Computed values

Calculations on a Zn atom (bonded to 4 O at 1.92 to 2.01 Å) in amorphous InGaZnO4 with a low mass density of 5.24 g cm⁻³ (defect-free, quenched sample 1) with DFT (r2SCAN) (remark: such values missed their lab check; a learned potential made the glass; the sign means little, as η is near 1) yield a quadrupole coupling C_Q of ⁶⁷Zn of 20.3 MHz and a field-gradient asymmetry η of 0.96.